DFT results

amorphous Ti75Nb20Ge5 oxide by DFT (r2SCAN) (remark: a learned potential made the glass) → total dielectric constant (electronic + ionic) 24.828